Computed values

| formula | space group | case | functional | remark | average DOS within approximately ±0.4 eV of the Fermi level [states/eV per atom] |
|---|---|---|---|---|---|
| Laves phase Bi₂Rb | - | point defect Pb_Bi, substituted fraction x = 1/16 | BLYP | doubtful: the k-mesh, or the interpolation on it, may be too coarse | 0.330 |
| TaHfK₂O₆ | Fm3̄m | point defect Y_K, substituted fraction x = 1/8 | TM | - | 0.354 |
| In₄ScY₂La | R3̄m | neutral point defect v_Sc, 32-site supercell | GGA-PBEsol | - | 0.697 |
| SnInZn₈Cu₁₀ | I4/mmm | - | DFT-LDA | - | 0.226 |